Simulation summary

compound; case; method; remark; result
a 4-layer stack of MoS2 in AbA CaC BcB CbC stacking; sites lettered from the bottom, anions in capitals; r2SCAN+rVV10; -; lattice constant (fixed at the monolayer value) 3.171 Å
stack of α-In2Se3 (fourfold side up), α-In2Se3 (fourfold side down) and α-In2Se3 (fourfold side down) (bottom to top) in AcBbA CbBaC AbBcA stacking; stacking written from the bottom layer up, anion sites capitalized; r2SCAN+rVV10; not checked against measurements; "lattice constant (fixed at the monolayer value) 4.028 Å; magnitude of the electrostatic potential step across a lone α-In2Se3 layer on this lattice 1.364 V"
5-layer stack of WS2 in AbA BcB CaC BcB AbA stacking; stacking written from the bottom layer up, anion sites capitalized; r2SCAN+rVV10; -; "lattice constant (fixed at the monolayer value) 3.173 Å; electrostatic potential step Δφ across the slab (vacuum above minus below) 0.0 mV; out-of-plane polarization P_2D (positive upward) 0.000 pC/m"
a 4-layer stack of BN in Ab Ba Ab Ba stacking; sites lettered from the bottom, anions in capitals; rev-vdW-DF2; not checked against measurements; "lattice constant (fixed at the monolayer value) 2.509 Å; interlayer adhesion energy per interface 21.01 meV/Å²; electrostatic potential step Δφ across the slab (vacuum above minus below) 0.0 mV; out-of-plane polarization P_2D (positive upward) 0.000 pC/m"
5-layer stack of WSe2 in AbA CaC BcB CaC AcA stacking; stacking written from the bottom layer up, anion sites capitalized; optB86b-vdW; not checked against measurements; "lattice constant (fixed at the monolayer value) 3.297 Å; interlayer adhesion energy per interface 24.98 meV/Å²; electrostatic potential step Δφ across the slab (vacuum above minus below) 50.8 mV; out-of-plane polarization P_2D (positive upward) 0.450 pC/m"
4-layer stack of H-MoTe2 in AbA BcB CaC AcA stacking; stacking written from the bottom layer up, anion sites capitalized; r2SCAN+rVV10; -; lattice constant (fixed at the monolayer value) 3.536 Å